Calculated properties

When a neutral missing In atom (site 3 of 6) in Ga2In6N5As3 in P3m1, trigonal (pure-element reservoirs, 48-atom supercell) is calculated with DFT (r2SCAN), the formation energy is 5.14 eV.

When a neutral S interstitial in Cd5ZnS2Se4 in Cm (36-atom cell, from the pure elements) is calculated with PET-MAD-S 1.6 (machine-learned potential), the formation energy is 0.97 eV.

We ran r2SCAN+rVV10 on a neutral missing Rh atom in Sn2RhNiLa in P4/nmm, tetragonal (pure-element reservoirs, 30-atom supercell) (remark: doubtful: it includes the strain energy of another functional's geometry) and found that its formation energy is 1.50 eV.

We ran DFT (r2SCAN) on a neutral Ir-on-Pt antisite (site 2 of 3) in IrPt3Ge4 in Pm (32-atom cell, from the pure elements) and found that its formation energy is 0.11 eV.